Calculated properties

* hcp copper: GFN1-xTB (tight binding) energy relative to fcc 4.28 meV per atom
* Pt in Im-3m: MACE-MPA-0 (machine-learned potential) energy relative to fcc 98.67 meV per atom
* dhcp palladium in P63/mmc, No. 194: GFN1-xTB (tight binding) energy relative to fcc 6.09 meV per atom
* hexagonal close-packed nickel: PBE energy relative to fcc 27.82 meV per atom, isotropic Poisson ratio (VRH) 0.330, longitudinal wave velocity of the polycrystalline aggregate 5.735 km/s, shear sound speed (polycrystalline) 2.892 km/s, θD from elastic constants 435.2 K [observed: Ni (Fm-3m): longitudinal speed of sound = 6030 m/s, transverse speed of sound = 2.96 km/s (293 K, isotropic solid), Debye temperature = 450 K (low-temperature value); Ni (fcc, Fm-3m): Poisson's ratio = 0.3 (298 K)]
* bcc silver: LDA (remark: doubtful) energy relative to fcc 33.44 meV per atom
* cerium in P63/mmc, No. 194: SCAN (remark: doubtful: it includes the strain energy of another functional's geometry) energy relative to fcc 104.4 meV per atom
* 2H-gold, relaxed from hcp: PET-MAD-S 1.6 (machine-learned potential) energy relative to fcc 17.57 meV per atom
* hcp niobium: PET-OMat-S (machine-learned potential) energy relative to fcc -28.23 meV per atom